{"compound": "methylated amorphous SiO₂ as a model for SiOCH, with 2.8 Si–CH₃ nm⁻² and 1.4 OH nm⁻²", "system": "reaction O-H* + HfCp2Cl2 → O-Hf(C5H5)2Cl* + HCl (HfCp2Cl2 = dichlorobis(cyclopentadienyl)hafnium), supercell area 1.45 nm², p_gas = 10 Pa", "method": "transition-state theory on ωB97M-V//r2SCAN+rVV10", "remark": "r2SCAN+rVV10 missed its lab check on sticking probabilities; one patch of a glass that a learned potential made; the slab may have a lower form", "base-10 logarithm of the per-site net rate in s⁻¹ at 150 °C, assuming no competing reactions": 0.7, "base-10 logarithm of the per-site net rate in s⁻¹ at 250 °C, assuming no competing reactions": 0.1, "base-10 logarithm of the per-site net rate in s⁻¹ at 350 °C, assuming no competing reactions": -0.4, "base-10 logarithm of the per-site net rate in s⁻¹ at 450 °C, assuming no competing reactions": -0.7}
{"compound": "β-Si₃N₄(0001) surface terminated with 6.0 OH nm⁻² and 6.0 NH nm⁻²", "system": "reaction Ru(PhEt)(Et-chd) → Ru(PhEt)* + Et-chd (Ru(PhEt)(Et-chd) = (1-ethyl-1,4-cyclohexadiene)(ethylbenzene)ruthenium), supercell area 1.50 nm², p_gas = 10 Pa", "method": "transition-state theory on optB88-vdW//r2SCAN+rVV10", "remark": "r2SCAN+rVV10 missed its lab check on sticking probabilities; a lower path may exist; from a constrained structure, not a true saddle; the slab has a lower form; with estimated vibrations", "base-10 logarithm of the per-site net rate in s⁻¹ at 150 °C, assuming no competing reactions": -24.4, "base-10 logarithm of the per-site net rate in s⁻¹ at 250 °C, assuming no competing reactions": -20.0, "base-10 logarithm of the per-site net rate in s⁻¹ at 350 °C, assuming no competing reactions": -17.0, "base-10 logarithm of the per-site net rate in s⁻¹ at 450 °C, assuming no competing reactions": -14.9}
{"compound": "Ru(0001), with a quarter layer of O in hcp hollows (2×2)", "system": "reaction Hf(NEtMe)4 → C12H31HfN4* + H* (by C-H scission, on the surface's metal atoms; Hf(NEtMe)4 = tetrakis(ethylmethylamido)hafnium), 1.01 nm² cell, gas at 10 Pa", "method": "transition-state theory on r2SCAN+rVV10", "remark": "this method missed its lab check on sticking probabilities; assumes that the H is carried off; crowded by its periodic images; with estimated vibrations", "base-10 logarithm of the per-site net rate in s⁻¹ at 150 °C, assuming no competing reactions": 4.1, "base-10 logarithm of the per-site net rate in s⁻¹ at 250 °C, assuming no competing reactions": 4.1, "base-10 logarithm of the per-site net rate in s⁻¹ at 350 °C, assuming no competing reactions": 4.0, "base-10 logarithm of the per-site net rate in s⁻¹ at 450 °C, assuming no competing reactions": 4.0}